First-principles data

NiMn3Cs4F12 (R-3m)
functional: PBE+U
magnetic moment: 0.35 μB per atom